DFT results

compound  symmetry  case  functional  remark  result
aqueous conversion of [WO(C4H4O6)(OH)2(H2O)] (distorted octahedral, singlet, ligand bound by 1 alcohol O and 1 carboxyl O, protonated at alcohol O and carboxyl O) to [WO(C4H4O6)(OH)2] (octahedral, singlet, ligand bound by 1 alcohol O and 2 carboxyl O, protonated at alcohol O and carboxyl O)  -  balanced by liquid water; ligand, in any protonation state: L-tartrate  ωB97M-V/SMD//B3LYP-D4 with no outer waters  not checked against measurements  standard free energy change ΔG° at 25 °C 2.4 kJ/mol
dehydrated amorphous SiO$_{2}$ surface exposing strained silicon atoms and bearing 1.4 free OH groups per square nanometer  -  Hf atom (in F2Hf; bonded to 2 F, and to 3 O of the surface) of reacted HfF4 (split into F2Hf (on O) and 2 × F (on Si)), adsorption density 0.69 nm⁻²  HSE06 ΔSCF on r²SCAN+rVV10 geometries  not checked against measurements; one small patch, and a learned potential made the glass; the surface is metastable, as it has a lower form; other products may be lower; less sure for a transition metal in a compound  Hf 4f7/2 XPS peak shift in binding energy, referenced to Hf with 4 bonded F neighbours in HfF$_{4}$ vapour -2.09 eV
Zr$_{5}$CuSn$_{3}$  No. 193  relaxed using the r2SCAN functional  HSE  -  resistivity–mean free path product for transport along a, constant-λ approximation 33.1 ×10⁻¹⁶ Ω m²; ρ₀λ product along c (constant mean free path approximation) 11.8 ×10⁻¹⁶ Ω m²; ρλ product (constant mean free path, from the direction-averaged conductivity) 20.6 ×10⁻¹⁶ Ω m²
single N$_{2}$ molecule on a free-standing h-BN monolayer with a pore formed by removing one six-membered ring and passivating each of the 6 edge atoms with one H  -  -  transition-state theory on rev-vdW-DF2 on r²SCAN+rVV10 geometries  not checked against measurements; rough, by a factor of ten or more; no tunnelling  log10 of the permeation rate per pore in s⁻¹ from the gas at 1 bar and 25 °C -19.2; log10 of the permeation rate per pore in s⁻¹ from the gas at 1 bar and 400 °C -5.4
AlAs  -  complex formed by an interstitial H atom and C incorporated on the As sublattice, minimum-energy configuration at every charge state  HSE  not checked against measurements  defect level E(0/-2) − E$_{v}$, hydrostatic strain with ΔV/V₀ = -1.5% 1.606 eV; defect level E(0/-2) − E$_{v}$, hydrostatic strain with ΔV/V₀ = +1.5% 1.690 eV; thermodynamic transition level 0/-2 above the valence band edge for -2% biaxial strain on (001), in the most stable defect orientation 1.514 eV; thermodynamic transition level 0/-2 above the valence band edge for +2% biaxial strain on (001), in the most stable defect orientation 1.571 eV; Fermi level above E$_{V}$ at which the stable charge state changes between 0 and -2, for the lowest-energy defect orientation at -1% strain under uniaxial stress along [110] 1.583 eV; Fermi level above E$_{V}$ at which the stable charge state changes between 0 and -2, for the lowest-energy defect orientation at +1% strain under uniaxial stress along [110] 1.641 eV
H adatom on Ni/Si-terminated NiSi(111) at an initial Si adatom coverage of 2.6 nm⁻²  -  in-plane cell area 1.16 nm²  optB88-vdW//rev-vdW-DF2  the same calculation in rev-vdW-DF2 missed its lab check on clean surfaces  energy of formation from H$_{2}$(g) -0.35 eV; change in adsorption energy relative to the clean surface (positive = weaker binding) 0.26 eV
shorted MFM capacitor with a Pca21 HfO$_{2}$(001) ferroelectric layer and LaNiO$_{3}$(001) electrodes (LaO termination)  -  8 cation planes thick, cubic perovskite LaNiO3 strained to fit the film, abrupt single-domain model, polarization counted from cubic fluorite  spin-polarized r²SCAN+rVV10 on geometries relaxed without spin  the same calculation in HSE06 missed its lab check; the electrode is strained by up to 6.6%; an electrode reconstructed  electron injection barrier at the electrode from which the polarization points away 3.33 eV; n-type Schottky barrier with polarisation pointing towards the interface 3.03 eV; hole Schottky barrier height with polarization pointing away from the interface 1.59 eV; hole injection barrier at the electrode to which the polarization points 1.89 eV
ullmannite-type NiSbSe  -  relaxed using the r2SCAN functional  r²SCAN  -  average carrier speed at the Fermi level 3.96 ×10⁵ m/s